DFT results

LAK on r2SCAN geometries gives an In atom (neighbours O at 2.06, 2.08, 2.08, 2.17 and 2.18 Å; nearest metal In at 3.27 Å; 2.61 Å from the defect) at interstitial H (charge +1; as a hydroxyl; nearest metals In at 2.5 Å, In at 2.6 Å, In at 2.7 Å, Ga at 2.8 Å and Ga at 2.8 Å) in a-InGaO (In:Ga = 1:1) (remark: such values missed their lab check, which had only other elements; a learned potential made the glass; includes a lasting rearrangement of the glass) a ¹¹⁵In C_Q of 178 MHz and a quadrupolar asymmetry parameter η$_Q$ of 0.45.
HSE06 on r2SCAN geometries predicts that an In atom (bonded to 5 O; to 4 O without the defect; 3.39 Å from the defect) at interstitial H (charge -1; as a hydroxyl; nearest metals In at 2.6 Å, In at 2.6 Å, In at 2.7 Å, Ga at 3.1 Å and In at 3.1 Å) in amorphous 4:1:1 indium-gallium-zinc oxide (remark: such values missed their lab check, which had only other elements; a learned potential made the glass; metals trap two of the electrons, and in HSE06 such forms are almost never as stable as charge +1; includes a lasting rearrangement of the glass) has a ¹¹⁵In C_Q of 219 MHz.
HSE06 on r2SCAN geometries gives an In atom (with a share of the trapped electrons; neighbours O at 2.07, 2.22 and 2.28 Å; nearest metal Zn at 3.05 Å; 2.08 Å from the defect) at an O vacancy holding one H (charge -1; as H on metal; the missing O was bonded to 3 In and 1 Zn; nearest metals In at 2.1 Å, In at 2.1 Å, In at 2.4 Å, Zn at 2.4 Å and Zn at 3.0 Å) in amorphous-phase InGaZnO$_4$ (remark: such values missed their lab check, which had only other elements; a learned potential made the glass; it may ionize in a larger cell; metals trap two of the electrons, and in HSE06 such forms are almost never as stable as charge +1) a ¹¹⁵In C_Q of -385 MHz and a quadrupolar asymmetry parameter η$_Q$ of 0.36.
HSE06 on r2SCAN geometries gives an In atom (bonded to 5 O at 2.09 to 2.21 Å) in amorphous 3:2:1 indium-gallium-zinc oxide (defect-free quenched configuration #8) (remark: such values missed their lab check, which had only other elements; a learned potential made the glass) a ¹¹⁵In C_Q of -134 MHz.
r2SCAN gives an In atom (bonded to 6 O at 2.07 to 2.50 Å) in a-InGaO (In:Ga = 1:2) (defect-free quenched configuration #3) (remark: such values missed their lab check, which had only other elements; a learned potential made the glass) a ¹¹⁵In C_Q of -262 MHz and a quadrupolar asymmetry parameter η$_Q$ of 0.58.
LAK on r2SCAN geometries gives an In atom (bonded to 5 O; 3.27 Å from the defect) at an O vacancy holding one H (charge -1; as H on metal; the missing O was bonded to 3 Ga; nearest metals Ga at 1.6 Å, Ga at 1.7 Å, Ga at 2.1 Å, Ga at 3.4 Å and Ga at 3.5 Å) in amorphous 1:4:1 indium-gallium-zinc oxide (remark: such values missed their lab check, which had only other elements; a learned potential made the glass; metals trap two of the electrons, and in HSE06 such forms are almost never as stable as charge +1) a ¹¹⁵In C_Q of -306 MHz.
HSE06 on r2SCAN geometries predicts that an In atom (bonded to 5 O; 3.89 Å from the defect) at an O vacancy (charge 0; the missing O was bonded to 1 In and 2 Ga; nearest metals Ga at 1.7 Å, Ga at 2.0 Å, In at 2.4 Å, In at 2.9 Å and Ga at 3.7 Å) in a-InGaO (In:Ga = 2:1) (remark: such values missed their lab check, which had only other elements; a learned potential made the glass; it may ionize in a larger cell) has a ¹¹⁵In C_Q of 187 MHz.
LAK on r2SCAN geometries gives an In atom (bonded to 5 O; 3.47 Å from the defect) at interstitial H (charge +1; as a hydroxyl; nearest metals Zn at 2.3 Å, Ga at 2.6 Å, Ga at 2.7 Å, In at 2.9 Å and Zn at 2.9 Å) in amorphous 1:1:4 indium-gallium-zinc oxide (remark: such values missed their lab check, which had only other elements; a learned potential made the glass; the sign means little, as η is near 1) a ¹¹⁵In C_Q of 99 MHz.
HSE06 on r2SCAN geometries predicts that an In atom (bonded to 5 O at 2.03 to 2.25 Å) in amorphous 5:1:6 indium-gallium-zinc oxide (defect-free quenched configuration #6) (remark: such values missed their lab check, which had only other elements; a learned potential made the glass) has a ¹¹⁵In C_Q of -218 MHz.
r2SCAN predicts that an In atom (bonded to 4 O and 1 H; to 5 O without the defect; 1.91 Å from the defect) at an O vacancy holding one H (charge +1; as H on metal; the missing O was bonded to 1 In and 3 Zn; nearest metals In at 2.0 Å, Zn at 2.1 Å, Zn at 2.3 Å, Zn at 3.1 Å and Zn at 3.2 Å) in a-InZnO (In:Zn = 1:5) (remark: such values missed their lab check, which had only other elements; a learned potential made the glass) has a ¹¹⁵In C_Q of -190 MHz and a quadrupolar asymmetry parameter η$_Q$ of 0.85.
HSE06 on r2SCAN geometries predicts that an In atom (bonded to 5 O; 3.66 Å from the defect) at interstitial H (charge +1; as a hydroxyl; nearest metals Zn at 2.3 Å, In at 2.4 Å, In at 2.4 Å, In at 2.6 Å and In at 3.7 Å) in a-InZnO (In:Zn = 5:1) (remark: such values missed their lab check, which had only other elements; a learned potential made the glass; the sign means little, as η is near 1) has a ¹¹⁵In C_Q of 345 MHz.
HSE06 on r2SCAN geometries gives an In atom (bonded to 6 O; 3.49 Å from the defect) at interstitial H (charge -1; as a hydroxyl; nearest metals Zn at 2.2 Å, In at 2.3 Å, In at 2.4 Å, In at 2.6 Å and Zn at 2.7 Å) in a-InZnO (In:Zn = 2:1) (remark: such values missed their lab check, which had only other elements; a learned potential made the glass; it may ionize in a larger cell; metals trap two of the electrons, and in HSE06 such forms are almost never as stable as charge +1; includes a lasting rearrangement of the glass) a ¹¹⁵In C_Q of 157 MHz.
HSE06 on r2SCAN geometries predicts that an In atom (bonded to 5 O at 2.07 to 2.21 Å) in a-InGaO (In:Ga = 3:1) (defect-free quenched configuration #8) (remark: such values missed their lab check, which had only other elements; a learned potential made the glass) has a ¹¹⁵In C_Q of 226 MHz.
HSE06 on r2SCAN geometries gives an In atom (bonded to 5 O; 3.43 Å from the defect) at an O vacancy holding two H (charge +2; as one H on metal and a hydroxyl; the missing O was bonded to 3 In and 1 Ga; nearest metals Ga at 1.8 Å, In at 2.2 Å, In at 2.5 Å, In at 2.8 Å and In at 3.6 Å) in amorphous 10:1:1 indium-gallium-zinc oxide (remark: such values missed their lab check, which had only other elements; a learned potential made the glass; includes a lasting rearrangement of the glass; the sign means little, as η is near 1) a ¹¹⁵In C_Q of 177 MHz.
LAK on r2SCAN geometries gives an In atom (bonded to 5 O; 2.86 Å from the defect) at interstitial H (charge -1; as H on metal; nearest metals Ga at 1.6 Å, In at 2.1 Å, In at 2.9 Å, Zn at 3.4 Å and Ga at 3.7 Å) in amorphous In-Ga-Zn oxide (In:Ga:Zn = 2:1:3) (remark: such values missed their lab check, which had only other elements; a learned potential made the glass; usually not the lowest form at this charge; includes a lasting rearrangement of the glass; the sign means little, as η is near 1) a ¹¹⁵In C_Q of -248 MHz.
r2SCAN gives an In atom (bonded to 5 O; 3.72 Å from the defect) at an O vacancy (charge 0; the missing O was bonded to 4 In; nearest metals In at 1.8 Å, In at 1.9 Å, In at 1.9 Å, In at 3.6 Å and In at 3.7 Å) in amorphous 5:1:3 indium-gallium-zinc oxide (remark: such values missed their lab check, which had only other elements; a learned potential made the glass) a ¹¹⁵In C_Q of -300 MHz and a quadrupolar asymmetry parameter η$_Q$ of 0.49.
HSE06 on r2SCAN geometries gives an In atom (bonded to 5 O and 1 H; to 5 O without the defect; 1.85 Å from the defect) at interstitial H (charge -1; as H on metal; nearest metals In at 1.8 Å, In at 1.9 Å, Zn at 2.9 Å, Zn at 3.0 Å and Zn at 3.2 Å) in a-InZnO (In:Zn = 1:1) (remark: such values missed their lab check, which had only other elements; a learned potential made the glass; usually not the lowest form at this charge) a ¹¹⁵In C_Q of 211 MHz.
r2SCAN gives an In atom (bonded to 6 O; 2.80 Å from the defect) at interstitial H (charge +1; as a hydroxyl; nearest metals Zn at 2.4 Å, Zn at 2.4 Å, Zn at 2.5 Å, Zn at 2.6 Å and In at 2.8 Å) in amorphous In-Zn oxide (In:Zn = 1:2) (remark: such values missed their lab check, which had only other elements; a learned potential made the glass) a ¹¹⁵In C_Q of 124 MHz and a quadrupolar asymmetry parameter η$_Q$ of 0.14.
HSE06 on r2SCAN geometries predicts that an In atom (bonded to 5 O; 1.89 Å from the defect) at an O vacancy (charge +2; the missing O was bonded to 1 In, 2 Ga and 1 Zn; nearest metals In at 1.9 Å, Ga at 2.2 Å, Zn at 2.2 Å, Ga at 2.3 Å and Zn at 2.9 Å) in amorphous 2:1:1 indium-gallium-zinc oxide (remark: such values missed their lab check, which had only other elements; a learned potential made the glass) has a ¹¹⁵In C_Q of 267 MHz.
HSE06 on r2SCAN geometries gives an In atom (bonded to 5 O; 3.57 Å from the defect) at interstitial H (charge -1; as a hydroxyl; nearest metals In at 2.7 Å, Zn at 2.7 Å, Zn at 2.7 Å, Ga at 2.9 Å and Zn at 3.0 Å) in amorphous 2:1:2 indium-gallium-zinc oxide (remark: such values missed their lab check, which had only other elements; a learned potential made the glass; metals trap two of the electrons, and in HSE06 such forms are almost never as stable as charge +1; includes a lasting rearrangement of the glass) a ¹¹⁵In C_Q of 107 MHz.
HSE06 on r2SCAN geometries gives an In atom (bonded to 6 O; 3.58 Å from the defect) at interstitial H (charge +1; as a hydroxyl; nearest metals Ga at 2.3 Å, In at 2.7 Å, In at 2.7 Å, In at 2.9 Å and In at 2.9 Å) in amorphous 3:1:2 indium-gallium-zinc oxide (remark: such values missed their lab check, which had only other elements; a learned potential made the glass; includes a lasting rearrangement of the glass) a ¹¹⁵In C_Q of -121 MHz.
HSE06 on r2SCAN geometries gives an In atom (bonded to 5 O at 2.07 to 2.20 Å) in amorphous In-Ga-Zn oxide (In:Ga:Zn = 1:1:2) (defect-free, quenched sample 7) (remark: such values missed their lab check, which had only other elements; a learned potential made the glass) a ¹¹⁵In C_Q of 137 MHz.
LAK on r2SCAN geometries gives an In atom (bonded to 5 O; 3.15 Å from the defect) at interstitial H (charge -1; as a hydroxyl; nearest metals Zn at 2.5 Å, Ga at 2.7 Å, In at 2.7 Å, Zn at 2.7 Å and In at 2.9 Å) in amorphous In-Ga-Zn oxide (In:Ga:Zn = 3:1:1) (remark: such values missed their lab check, which had only other elements; a learned potential made the glass; it may ionize in a larger cell; metals trap two of the electrons, and in HSE06 such forms are almost never as stable as charge +1) a ¹¹⁵In C_Q of 267 MHz.